Calculated properties

According to DFT (PBEsol), HfNbO4 (hafnium niobium oxide) (space group #11) has a mean distance from the Nb site to its 4 nearest neighbours of 2.060 Å.
According to DFT (PBEsol), NbSiO$_4$ (space group P2) has a mean distance from the Nb site to its 4 nearest neighbours of 1.894 Å.